DFT results

1. rhombohedral Sr4HgSn2 in #166, Al substituting for Sn, substituted fraction x = 1/8: DFT (r2SCAN) (remark: doubtful) net spin magnetisation per cell 1 Bohr magnetons, largest single-site spin moment (m_max) 0.309 Bohr magnetons
2. tetragonal La2MoO5 in #87, Fe substituting for Mo, substituted fraction x = 1/4: r2SCAN+rVV10 net spin magnetisation per cell 2 Bohr magnetons, largest single-site spin moment (m_max) 1.523 Bohr magnetons
3. tetragonal Cu2CdGeSe4, Sc substituting for Cd, substituted fraction x = 1/5: DFT (r2SCAN) net spin magnetisation per cell 0.926 Bohr magnetons, largest single-site spin moment (m_max) 0.282 Bohr magnetons
4. BiTaO4 in P-1, Ir substituting for Ta (site 1 of 2), 1 in 4: DFT (r2SCAN) net spin magnetisation per cell 2 Bohr magnetons
5. NiC4N6 in P42/mnm, Ga substituting for Ni, 1 in 4: r2SCAN+rVV10 net spin magnetisation per cell 5 Bohr magnetons, largest single-site spin moment (m_max) 1.615 Bohr magnetons
6. tetragonal RuAl2 in #139, Pd substituting for Al, 25% Pd doping: DFT (PBEsol) (remark: doubtful) net spin magnetisation per cell 0.136 Bohr magnetons, largest single-site spin moment (m_max) 0.054 Bohr magnetons
7. GaAl6PAs6 in R3m, neutral P interstitial, 42-atom cell: DFT (r2SCAN) (remark: doubtful: the moment doesn't fit the electron count, so bands are partly filled on this k-mesh) net spin magnetisation per cell 0.875 Bohr magnetons, largest single-site spin moment (m_max) 0.260 Bohr magnetons
8. triclinic P2S7 in #2, neutral vacant P site (site 1 of 2), supercell of 36 atoms: DFT (LDA) net spin magnetisation per cell 1.004 Bohr magnetons, largest single-site spin moment (m_max) 0.278 Bohr magnetons
9. wolframite-type MgMoO4, Sc substituting for Mo, substituted fraction x = 1/4: DFT (LDA) net spin magnetisation per cell 3 Bohr magnetons, largest single-site spin moment (m_max) 0.693 Bohr magnetons
10. trigonal Ga2Al2P3Sb in #156, Ge substituting for Al (next to 3 P and 1 Sb), 25% Ge doping: SOGGA (remark: doubtful) net spin magnetisation per cell 0.275 Bohr magnetons, largest single-site spin moment (m_max) 0.057 Bohr magnetons
11. cubic CuBC4N4 in #215, Sn substituting for B, substituted fraction x = 1/4: vdW-DF-cx net spin magnetisation per cell 1 Bohr magnetons, largest single-site spin moment (m_max) 0.170 Bohr magnetons
12. triclinic SbBrCl3 in #1, Te substituting for Br (site 1 of 2), substituted fraction x = 1/6: rVV10 net spin magnetisation per cell 1 Bohr magnetons, largest single-site spin moment (m_max) 0.372 Bohr magnetons
13. trigonal Mg2Cd2S3Se in #156, In substituting for Cd (next to 1 S and 3 Se), substituted fraction x = 1/8: DFT (r2SCAN) (remark: doubtful: the moment doesn't fit the electron count, so bands are partly filled on this k-mesh) net spin magnetisation per cell 0.778 Bohr magnetons, largest single-site spin moment (m_max) 0.193 Bohr magnetons
14. tetragonal Ag2InBSe4 in #82, Ti substituting for In, substituted fraction x = 1/4: r2SCAN+D3(BJ)-ATM net spin magnetisation per cell 1 Bohr magnetons, largest single-site spin moment (m_max) 0.873 Bohr magnetons
15. MgZrF6 in Fm-3m, V substituting for Zr, 1 in 4: DFT (PBEsol) net spin magnetisation per cell 1 Bohr magnetons, largest single-site spin moment (m_max) 0.836 Bohr magnetons
16. orthorhombic Sr2Bi2O7 in #74, Ti substituting for Bi (site 1 of 2), substituted fraction x = 1/8: r2SCAN+D3(BJ) net spin magnetisation per cell 1 Bohr magnetons, largest single-site spin moment (m_max) 0.769 Bohr magnetons
17. triclinic AlPSSe3 in #1, Br substituting for S, substituted fraction x = 1/8: DFT (r2SCAN) net spin magnetisation per cell 1 Bohr magnetons, largest single-site spin moment (m_max) 0.262 Bohr magnetons
18. monoclinic AgNCO in #11, As substituting for O, substituted fraction x = 1/8: rVV10 net spin magnetisation per cell 1 Bohr magnetons, largest single-site spin moment (m_max) 0.129 Bohr magnetons
19. orthorhombic Ba2VN3 in #63, neutral vacant N site (5-fold site), supercell of 36 atoms: DFT (PBEsol) (remark: doubtful: the moment doesn't fit the electron count, so bands are partly filled on this k-mesh) net spin magnetisation per cell 0.613 Bohr magnetons, largest single-site spin moment (m_max) 0.075 Bohr magnetons
20. NbCr2Se6, neutral vacant Se site (next to 1 Cr and 2 Nb) in a sheet, supercell of 27 atoms: hybrid DFT (HSE06) net spin magnetisation per cell 15.55 Bohr magnetons, largest single-site spin moment (m_max) 2.916 Bohr magnetons
21. trigonal In2Al4N3P3 in #156, neutral vacant N site (site 2 of 3), supercell of 48 atoms: r2SCAN+D3(BJ)-ATM (remark: doubtful: the moment doesn't fit the electron count, so bands are partly filled on this k-mesh) net spin magnetisation per cell 0.778 Bohr magnetons, largest single-site spin moment (m_max) 0.036 Bohr magnetons
22. orthorhombic CsRbMgSn in #38, neutral vacant Mg site, supercell of 32 atoms: DFT (PBEsol) (remark: doubtful) net spin magnetisation per cell 0.499 Bohr magnetons, largest single-site spin moment (m_max) 0.134 Bohr magnetons
23. InGaAl2N4 in P-42c, Mg substituting for In, 1 in 4: DFT (LDA) (remark: doubtful: the moment doesn't fit the electron count, so bands are partly filled on this k-mesh) net spin magnetisation per cell 0.873 Bohr magnetons, largest single-site spin moment (m_max) 0.190 Bohr magnetons
24. In2AlP2As in Cm, neutral Al vacancy (next to 1 As and 3 P), 36-atom cell: DFT (r2SCAN) net spin magnetisation per cell 0.999 Bohr magnetons, largest single-site spin moment (m_max) 0.188 Bohr magnetons